Simulation summary

compound	space group	method	result
Mg8AuSn2	Immm	r²SCAN	bare intraband plasma frequency ħω_p 4.29 eV; lowest principal unscreened plasma frequency 3.79 eV; lowest plasmon excitation energy 11.76 eV; Q_LSP (−ε′/ε″) at 633 nm 0.29; α_s (opaque sample) 31 %; luminous transmittance of a 10 nm thick film 9 %
rhombohedral CaZrO3	R-3c	r²SCAN	mean Bader charge on calcium atoms 1.61 e; mean Bader charge on zirconium atoms 2.66 e; mean Bader charge on oxygen atoms -1.42 e
monoclinic Bi2MnF11	C2/c	r2SCAN+U	number of electrons in occupied 6s states per Bi atom 1.7; occupied Bi 6s band center relative to the Fermi level -7.30 eV; number of electrons in occupied 6p states per Bi atom 0.9; occupied Bi 6p band center relative to the Fermi level -4.51 eV; number of electrons in occupied 3d states per Mn atom 4.6; occupied Mn 3d band center relative to the Fermi level -3.83 eV
trigonal Tl3Cu2PdBr8	P-3m1	r2SCAN+U+rVV10	magnitude of m_s(Pd) with SOC 0.44 Bohr magnetons; total spin magnetic moment with spin-orbit coupling 0.85 μB per formula unit
Y2RhSbO7	Imma	HSE	theoretical band gap 2.8 eV
Y8AuTe4Se3	R-3m	r2SCAN+rVV10	number of electrons in occupied 4d states per Y atom 2.2; occupied Y 4d band center relative to the Fermi level -3.18 eV; number of electrons in occupied 5d states per Au atom 9.4; occupied Au 5d band center relative to the Fermi level -5.46 eV; number of electrons in occupied 5s states per Te atom 1.6; occupied Te 5s band center relative to the Fermi level -12.68 eV
orthorhombic Hf4Fe3Pd	Pmmm	r²SCAN	net magnetic moment μ 0.2 μ_B/atom
rhombohedral CaHg(CO3)2	R-3	HSE	theoretical band gap 3.8 eV
triclinic Ca8Fe5W3O24	P-1	r2SCAN+U	elastic tensor component C44 94.4 GPa; elastic tensor component C55 94.5 GPa; elastic tensor component C66 71.9 GPa; elastic tensor component C14 1.5 GPa; elastic tensor component C15 2.3 GPa; elastic tensor component C16 0.4 GPa
maleevite (BaSi2B2O8)	-	r2SCAN shifted to the HSE06 gap	lowest photon energy with direct absorption coefficient α_dir ≥ 1 μm⁻¹ 8.42 eV; theoretical optical absorption onset relative to E_g 0.90 eV; lowest photon energy with direct absorption coefficient α_dir ≥ 10 μm⁻¹ 8.80 eV; absorption coefficient at 589 nm from direct transitions 0.00 per μm; photovoltaic efficiency limit of a 0.5 μm film from direct optical transitions 0.0 %
Ba5AlMo2O11	Pnma	HSE	theoretical direct gap E_g^dir 1.69 eV
monoclinic SrIn3Bi3	P21/m	r2SCAN+rVV10	occupied Bi 6p band center relative to the Fermi level -2.69 eV